Formula & Space group & System & Functional & Result & lab value \\
\hline
zinc-blende CdTe & F-43m & +1.5% uniaxial strain along [110] & SCAN+rVV10 & theoretical E_g^dir 0.929 eV & unstrained CdTe (β, F-43m): band gap 1.44 eV (300 K) \\
ZnNb₂Zr₂ & I4/mmm & - & r2SCAN meta-GGA & DOS within ~0.2 eV of E_F 1.016 states/eV per atom; polarization-averaged intraband plasma energy 4.786 eV; ab-plane unscreened plasma frequency 5.397 eV; Drude plasma frequency for light polarized along c 3.234 eV; ρ × λ (directional average) 8.644 10⁻¹⁶ Ω m²; in-plane ρλ product 6.696 10⁻¹⁶ Ω m² & - \\